Simulation summary

Within r2SCAN meta-GGA, As1 Ba1 Mn2 N2 in P-1 is found to have a quadrupole coupling size (As) of 49.7 MHz and a highest NQR line (As) of 26.7 MHz.
Within r²SCAN+rVV10, C₁₂H₅Cl₅ in P-1 is found to have a mean Bader charge (C) of 0.05 e, a mean Bader charge (H) of 0.09 e and a mean Bader charge (Cl) of -0.22 e.
Within r2SCAN meta-GGA, Ge1 Pd5 Sn1 in P4/mmm is found to have an elastic constant (C11) of 224 GPa, an elastic constant (C12) of 145 GPa, an elastic constant (C13) of 126 GPa, an elastic constant (C33) of 237 GPa, an elastic constant (C44) of 70.4 GPa and an elastic constant (C66) of 80.3 GPa.
Within HSE06 hybrid DFT, Au1 Cs1 K2 O1 in P4/mmm is found to have a calculated least direct gap of 1.13 eV, a calculated band gap with spin-orbit coupling of 0.88 eV and a calculated least direct gap with spin-orbit coupling of 1.07 eV.
Cr4 Mo3 V1 in Pmmm was studied in r2SCAN meta-GGA, where its energy of formation equals 0.11 eV/atom.
Within r²SCAN+rVV10, Ba4 I4 Rh1 in C2/m is found to have a permittivity at 633 nm (ε1) of 7.1 and a permittivity at 633 nm (ε2) of 3.4.
Within r2SCAN meta-GGA, Ag1 Ba5 Mg4 in P4/mmm is found to have a bulk modulus of 18 GPa.
Within r2SCAN meta-GGA, bcc Cs is found to have a calculated band gap of 0.00 eV. Experiment gives it a band gap of 0 eV (bcc, a metal, no gap).
Pt3 Y1 in P6₃/mmc was studied in r2SCAN meta-GGA, where its states at Fermi level with spin-orbit coupling equals 0.85 per eV per atom and its cohesive energy with spin-orbit coupling equals 5.87 eV/atom.
Y6SbTe3S2 in C2/m was studied in r²SCAN+rVV10, where its elastic constant (C11) equals 124 GPa, its elastic constant (C12) equals 40.7 GPa, its elastic constant (C13) equals 54.5 GPa, its elastic constant (C22) equals 126 GPa, its elastic constant (C23) equals 55.4 GPa and its elastic constant (C33) equals 115 GPa.
As2 K2 O8 Sn1 in P-3 was studied in r2SCAN meta-GGA, where its hole mass (in the ab plane) equals 11 m_e and its hole mass (along c) equals 9.6 m_e.
Within r²SCAN shifted to the HSE06 gap, Ba1 Mo2 O8 Zn1 in P-3m1 is found to have an onset of direct absorption at 1 per μm of 5.77 eV, a calculated onset above band gap of 0.04 eV, an onset of direct absorption at 10 per μm of 5.92 eV, a direct absorption at 589 nm of 0.00 per μm and an efficiency of an ideal solar cell 0.5 μm thick by direct absorption of 0.0 %.
Fe1 O6 Sb1 Ti1 in P-31c was studied in r²SCAN+U, where its electron density of states mass equals 12 m_e, its effective density of conduction states at 300 K equals 1.1e+21 per cm³, its distance to the next conduction band of its spin equals 0.02 eV, its hole mass equals 2.3 m_e, its hole density of states mass equals 8.4 m_e and its effective density of valence states at 300 K equals 6.1e+20 per cm³.
Ba2 Pb1 S4 Sr1 in Imma was studied in HSE06 hybrid DFT, where its calculated least direct gap equals 3.20 eV, its calculated band gap with spin-orbit coupling equals 2.83 eV and its calculated least direct gap with spin-orbit coupling equals 2.83 eV.
Within r2SCAN meta-GGA, PbCl2-type ThS₂ is found to have a mean Bader basin volume (Th) of 20.0 Å³ and a mean Bader basin volume (S) of 24.0 Å³.
MgZrIr2 in P4/mmm was studied in r2SCAN meta-GGA, where its quadrupole coupling size (Zr) equals 9.51 MHz and its highest NQR line (Zr) equals 2.85 MHz.
Within r2SCAN meta-GGA, V3CrAl in C2/m is found to have a mean Bader charge (V) of 0.18 e, a mean Bader charge (Cr) of -0.42 e and a mean Bader charge (Al) of -0.11 e.
Within r2SCAN meta-GGA, O12 Tc2 Y5 in C2/m is found to have an energy of formation of -3.18 eV/atom.
C1 Ge1 Mn2 Sc2 Si1 in Cm was studied in r2SCAN meta-GGA, where its mean Bader basin volume (Sc) equals 10.9 Å³, its mean Bader basin volume (Mn) equals 12.5 Å³, its mean Bader basin volume (Ge) equals 22.3 Å³, its mean Bader basin volume (Si) equals 20.7 Å³ and its mean Bader basin volume (C) equals 14.1 Å³.
Mn(SO4)2 in R3 was studied in r²SCAN+U, where its mean electron mass equals 2.80 m_e.
Cl1 F1 N2 Sr4 in R-3m was studied in r2SCAN meta-GGA, where its distance to the next valence band equals 0.00 eV.
Cd1 Ge1 K2 Se4 in I-42m was studied in r²SCAN+rVV10, where its distance to the next valence band equals 0.00 eV.
melilite-type Gd₂Be₂GeO₇ was studied in r2SCAN meta-GGA, where its energy of formation equals -3.08 eV/atom.
CsCl-type LaHg in Pm-3m was studied in r2SCAN meta-GGA, where its states at the Fermi level per eV per atom of its element (La 5d) equals 1.54, its states at the Fermi level per eV per atom of its element (La 4f) equals 0.14 and its states at the Fermi level per eV per atom of its element (Hg 5d) equals 0.037.